Computed values

Crystal	Case	Method	Remark	Intrinsic coercive field for forward switching, from the steepest slope of the energy path [MV/cm]	Intrinsic coercive field from the maximum slope of the switching path, backward [MV/cm]
ZrO₂ (Pca2₁)	+3% biaxially strained (101) film, homogeneous polarization reversal, O ions traversing the metal planes, Pbcm path	LDA	the same calculation in r2SCAN+rVV10 missed its lab check; real films switch at far lower fields	17.6	17.6